Simulation summary

PtZr6Br15 (Im-3m)
functional: r²SCAN+rVV10
interband imaginary permittivity ε″ at 0.5 eV: 2.2
interband imaginary permittivity ε″ at 0.75 eV: 0.38
interband imaginary permittivity ε″ at 1 eV: 0.02
interband imaginary permittivity ε″ at 1.25 eV: 0.11
interband imaginary permittivity ε″ at 1.5 eV: 2.2
interband imaginary permittivity ε″ at 2 eV: 3.8

SrBi2Cu2O4Se2 (I4/mmm)
functional: r²SCAN+rVV10
interband imaginary permittivity ε″ at 3 eV: 1.2
interband imaginary permittivity ε″ at 5 eV: 6.0

MgIr<sub>4</sub>Zn<sub>2</sub>Ge (#123)
functional: r²SCAN
interband imaginary permittivity ε″ at 0.5 eV: 31
interband imaginary permittivity ε″ at 0.75 eV: 17
interband imaginary permittivity ε″ at 1 eV: 9.9
interband imaginary permittivity ε″ at 1.25 eV: 7.9
interband imaginary permittivity ε″ at 1.5 eV: 9.4
interband imaginary permittivity ε″ at 2 eV: 14

PtTe<sub>5</sub> (#10)
functional: r²SCAN+rVV10
interband imaginary permittivity ε″ at 3 eV: 11
interband imaginary permittivity ε″ at 5 eV: 4.4

CsCl-type LiPd (#221)
functional: r²SCAN
interband imaginary permittivity ε″ at 3 eV: 8.4
interband imaginary permittivity ε″ at 5 eV: 3.6

Ti5Fe3 (P4/mmm)
functional: r²SCAN
interband imaginary permittivity ε″ at 0.5 eV: 53
interband imaginary permittivity ε″ at 0.75 eV: 32
interband imaginary permittivity ε″ at 1 eV: 28
interband imaginary permittivity ε″ at 1.25 eV: 29
interband imaginary permittivity ε″ at 1.5 eV: 27
interband imaginary permittivity ε″ at 2 eV: 35

La<sub>2</sub>Rh<sub>3</sub>Cu (#166)
functional: r²SCAN
interband imaginary permittivity ε″ at 0.5 eV: 43
interband imaginary permittivity ε″ at 0.75 eV: 45
interband imaginary permittivity ε″ at 1 eV: 35
interband imaginary permittivity ε″ at 1.25 eV: 37
interband imaginary permittivity ε″ at 1.5 eV: 36
interband imaginary permittivity ε″ at 2 eV: 25

Zr<sub>5</sub>Ge<sub>3</sub>N (#193)
functional: r²SCAN
interband imaginary permittivity ε″ at 0.5 eV: 39
interband imaginary permittivity ε″ at 0.75 eV: 32
interband imaginary permittivity ε″ at 1 eV: 25
interband imaginary permittivity ε″ at 1.25 eV: 19
interband imaginary permittivity ε″ at 1.5 eV: 16
interband imaginary permittivity ε″ at 2 eV: 19

VRh4Zn3 (R-3m)
functional: r²SCAN
interband imaginary permittivity ε″ at 0.5 eV: 66
interband imaginary permittivity ε″ at 0.75 eV: 44
interband imaginary permittivity ε″ at 1 eV: 27
interband imaginary permittivity ε″ at 1.25 eV: 22
interband imaginary permittivity ε″ at 1.5 eV: 27
interband imaginary permittivity ε″ at 2 eV: 44

Ta<sub>2</sub>Nb<sub>2</sub>Mo<sub>3</sub> (#166)
functional: r²SCAN
interband imaginary permittivity ε″ at 0.5 eV: 55
interband imaginary permittivity ε″ at 0.75 eV: 33
interband imaginary permittivity ε″ at 1 eV: 27
interband imaginary permittivity ε″ at 1.25 eV: 26
interband imaginary permittivity ε″ at 1.5 eV: 28
interband imaginary permittivity ε″ at 2 eV: 26

Li2AgGe (R-3m)
functional: r²SCAN
interband imaginary permittivity ε″ at 3 eV: 9.0
interband imaginary permittivity ε″ at 5 eV: 7.2

YPd2Ag3 (P6/mmm)
functional: r²SCAN
interband imaginary permittivity ε″ at 0.5 eV: 84
interband imaginary permittivity ε″ at 0.75 eV: 60
interband imaginary permittivity ε″ at 1 eV: 30
interband imaginary permittivity ε″ at 1.25 eV: 17
interband imaginary permittivity ε″ at 1.5 eV: 9.9
interband imaginary permittivity ε″ at 2 eV: 8.7

Y3MgAg3In2 (Amm2)
functional: r²SCAN
interband imaginary permittivity ε″ at 3 eV: 11
interband imaginary permittivity ε″ at 5 eV: 5.4

La<sub>2</sub>Pd<sub>4</sub>SnSi<sub>3</sub> (#115)
functional: r²SCAN
interband imaginary permittivity ε″ at 3 eV: 6.4
interband imaginary permittivity ε″ at 5 eV: 7.7

ScFe<sub>4</sub>In (#216)
functional: r²SCAN
interband imaginary permittivity ε″ at 0.5 eV: 139
interband imaginary permittivity ε″ at 0.75 eV: 77
interband imaginary permittivity ε″ at 1 eV: 34
interband imaginary permittivity ε″ at 1.25 eV: 20
interband imaginary permittivity ε″ at 1.5 eV: 23
interband imaginary permittivity ε″ at 2 eV: 17

V<sub>4</sub>GeC<sub>2</sub> (#63)
functional: r²SCAN
interband imaginary permittivity ε″ at 3 eV: 15
interband imaginary permittivity ε″ at 5 eV: 11

YPd<sub>5</sub>S (#123)
functional: r²SCAN
interband imaginary permittivity ε″ at 0.5 eV: 37
interband imaginary permittivity ε″ at 0.75 eV: 20
interband imaginary permittivity ε″ at 1 eV: 21
interband imaginary permittivity ε″ at 1.25 eV: 26
interband imaginary permittivity ε″ at 1.5 eV: 30
interband imaginary permittivity ε″ at 2 eV: 20

Ho<sub>3</sub>Cu<sub>4</sub>Sn<sub>4</sub> (#12)
functional: r²SCAN
interband imaginary permittivity ε″ at 3 eV: 18
interband imaginary permittivity ε″ at 5 eV: 8.5

HfPtIn (P-62c)
functional: r²SCAN
interband imaginary permittivity ε″ at 3 eV: 15
interband imaginary permittivity ε″ at 5 eV: 12

Ca<sub>5</sub>IrAu<sub>2</sub> (#55)
functional: r²SCAN
interband imaginary permittivity ε″ at 3 eV: 4.7
interband imaginary permittivity ε″ at 5 eV: 4.6

Y2Pd2Ga3 (C2/m)
functional: r²SCAN
interband imaginary permittivity ε″ at 3 eV: 8.7
interband imaginary permittivity ε″ at 5 eV: 7.5

PdTe<sub>5</sub> (#10)
functional: r²SCAN+rVV10
interband imaginary permittivity ε″ at 0.5 eV: 103
interband imaginary permittivity ε″ at 0.75 eV: 101
interband imaginary permittivity ε″ at 1 eV: 56
interband imaginary permittivity ε″ at 1.25 eV: 38
interband imaginary permittivity ε″ at 1.5 eV: 34
interband imaginary permittivity ε″ at 2 eV: 18

YCo<sub>2</sub>Ga<sub>3</sub> (#191)
functional: r²SCAN
interband imaginary permittivity ε″ at 3 eV: 13
interband imaginary permittivity ε″ at 5 eV: 13

Lu<sub>5</sub>Ga<sub>3</sub> (#193)
functional: r²SCAN
interband imaginary permittivity ε″ at 3 eV: 8.4
interband imaginary permittivity ε″ at 5 eV: 7.0